Calculated properties

formula, symmetry, system, method, remark, result
Np3UCs4Se8, R-3m, 237Np Mössbauer spectrum, r2SCAN+rVV10, -, isomer shift against NpAl2 (Np) 25 mm/s
CuYSrTe3, Cmcm, -, r2SCAN+rVV10, -, electron density of states mass 0.67 m_e; effective density of conduction states at 300 K 1.4e+19 per cm³; distance to the next conduction band 0.27 eV; hole mass 0.58 m_e; hole density of states mass 0.93 m_e; effective density of valence states at 300 K 2.2e+19 per cm³
NaCaB5O9, P21/c, -, r²SCAN, -, mean Bader basin volume (Na) 8.4 Å³; mean Bader basin volume (Ca) 12.7 Å³; mean Bader basin volume (B) 1.4 Å³; mean Bader basin volume (O) 15.1 Å³
MoEuO4Cl, P-1, -, r²SCAN, -, mean Bader charge (Eu) 2.17 e; mean Bader charge (Mo) 2.76 e; mean Bader charge (O) -1.07 e; mean Bader charge (Cl) -0.66 e
Y3SbO7, P-1, 121Sb Mössbauer spectrum, r²SCAN, -, mean isomer shift against InSb 8.10 mm/s
Ti2Pt2SnSi, Pm, -, r²SCAN, -, computed least direct gap with spin-orbit coupling 0.88 eV
La4GeBi, C2/c, -, r²SCAN, -, mean Bader charge (La) 0.82 e; mean Bader charge (Ge) -1.58 e; mean Bader charge (Bi) -1.70 e
CsKGeSeS2, C2/m, -, r2SCAN+rVV10, -, field gradient Vzz (Se) 40.2 ×10²¹ V/m²; field gradient's asymmetry (Se) 0.14
denningite-type MnCuTe4O10, -, -, r2SCAN+U, -, mean electron mass 37.00 m_e
NpMgO4, Cmmm, -, r2SCAN+U, -, mean Bader charge (Mg) 1.78 e; mean Bader charge (Np) 2.86 e; mean Bader charge (O) -1.16 e
Cr2DyNdO8, F222, -, r2SCAN+U, -, nearest neighbours (Cr–O) 1.69 Å; nearest neighbours (Dy–O) 2.34 Å; nearest neighbours (Nd–O) 2.38 Å
calcium scandate, Fd-3m, -, r2SCAN + spin-orbit coupling, -, valence spin splitting 0.00 meV; valence spin splitting coefficient α 0.00 eV Å; conduction spin splitting 0.00 meV; conduction spin splitting coefficient α 0.00 eV Å
InPd4Ca2Ge3, P-4m2, -, r²SCAN, -, states at the Fermi level 0.45 per eV per atom
Al6Ba5, P-6m2, -, r²SCAN, "metallic, and in good metals electrons carry most of the heat", bulk over shear modulus 1.61; longitudinal sound speed 3.65 km/s; transverse sound speed 2.13 km/s; mean sound speed 2.36 km/s; Debye temperature 220 K; minimum lattice thermal conductivity 0.43 W/(m K)
Fr2LaF6, P-62m, -, r²SCAN, -, volume 20.7 Å³/atom
ordered CaGa1.5Al2.5, P-4m2, -, r²SCAN, -, mean Bader basin volume (Ca) 14.9 Å³; mean Bader basin volume (Ga) 25.9 Å³; mean Bader basin volume (Al) 19.1 Å³
K2ZnCr2O8·2H2O, C2/c, -, r²SCAN, -, nearest neighbours (O–H) 0.98 Å; nearest neighbours (Cr–O) 1.63 Å; nearest neighbours (Zn–O) 2.05 Å; nearest neighbours (K–O) 2.70 Å
Cs2AgAuCl6, I4/mmm, -, r2SCAN+rVV10, -, hole mass (in the ab plane) 0.50 m_e; hole mass (along c) 0.46 m_e
C8H20Br4N2Pb, P21/c, -, r2SCAN+rVV10 shifted to the HSE06 gap, -, onset of direct absorption at 1 per μm 3.24 eV; computed onset above band gap 0.00 eV; onset of direct absorption at 10 per μm 3.99 eV; direct absorption at 589 nm 0.00 per μm; efficiency of an ideal solar cell 0.5 μm thick by direct absorption 2.6 %
Al3RuSc, Pm-3m, -, r²SCAN, -, "electrons per atom (filled shells, Sc 3d) 2.0; band centre from the Fermi level (filled shells, Sc 3d) -2.27 eV; electrons per atom (filled shells, Ru 4d) 7.6; band centre from the Fermi level (filled shells, Ru 4d) -2.55 eV; electrons per atom (filled shells, Al 3p) 2.2; band centre from the Fermi level (filled shells, Al 3p) -3.42 eV"
MgAs2Se4, C2/m, -, r²SCAN, -, elastic constant (C11) 29.6 GPa; elastic constant (C12) 20.6 GPa; elastic constant (C13) 16.0 GPa; elastic constant (C22) 92.7 GPa; elastic constant (C23) 28.0 GPa; elastic constant (C33) 63.2 GPa
Bi2PtLa, P4/nmm, -, r2SCAN+rVV10, -, interband ε2 (0.5 eV) 101; interband ε2 (0.75 eV) 53; interband ε2 (1 eV) 24; interband ε2 (1.25 eV) 19; interband ε2 (1.5 eV) 16; interband ε2 (2 eV) 12
MnLa3C3, Cmcm, -, r²SCAN, -, volume 18.7 Å³/atom
Al13Ru4, C2/m, -, r²SCAN, -, absorption of a small sphere in water (400 to 700 nm) 9.3 μm²/μm³; absorption of a small sphere in water (700 to 1350 nm) 6.5 μm²/μm³